F/Si(110) at a coverage of one F on every top-layer Si atom, etch step (*Si)SiF3 + HF(g) → *SiH + SiF4(g) (HF breaking the last Si-Si back bond; once the site has reacted with 2 F2), periodic slab with a lateral area of 1.25 nm² | RPBE//r²SCAN+rVV10 (remark: r2SCAN+rVV10 missed its lab check on barriers; a higher saddle may lie on the way; a lower path may exist) | barrier height ΔE‡ above the adsorbed pre-reaction complex 2.04 eV | transition-state energy relative to the separated reactants 2.09 eV | overall activation energy (maximum energy rise from any state to any later state, desorption included) 2.09 eV
amorphous SiO2 with 4.1 OH per nm², reaction PH3 → PH2* + H* (with the H going to the surface's O, opening one of the surface's Si-O bonds), 1.45 nm² cell | rev-vdW-DF2//r²SCAN+rVV10 (remark: r2SCAN+rVV10 missed its lab check on barriers; one patch of a glass that a learned potential made; the slab has a lower form) | barrier height measured from the adsorbed state 2.33 eV | transition-state energy relative to the separated reactants 1.85 eV